DFT results

- OH-terminated amorphous HfO₂ (6.7 OH nm⁻²), surface O atom (bonded to 2 Hf, and to Ta of the adsorbate; 1.0 Å below the adsorbate-free surface's top heavy atom) beside the adsorbed product of the step O-H* + Ta(NtBu)(NEt2)3 → O-Ta(NtBu)(NEt2)2* + HNEt2, 0.84 nm⁻² coverage: PBEsol ΔSCF on r²SCAN+rVV10 geometries (remark: its lab check passed, but had no case like this; one small patch, and a learned potential made the glass; the product may have lower forms) O 1s core ionization energy (relative to the vacuum level of the surface with no adsorbate, calibrated using one experimental peak) 534.69 eV, O 1s chemical shift referenced to the substrate's own O 1s line 0.18 eV